DFT results

| Crystal | Symmetry | Method | Remark | ΔE_mix vs. I4/m Nb₄N₅ and I4/m Nb₄C₅ [meV per atom] |
|---|---|---|---|---|
| C₃N₂Nb₄ | C2/m | PW91 | doubtful: it includes the strain energy of another functional's geometry | -11.31 |